HSE run on SnAs2Se4, sheet (remark: doubtful: the step to a band edge, which was taken from another method's bands, may not hold here) finished: ionization potential (IP) = 5.06 eV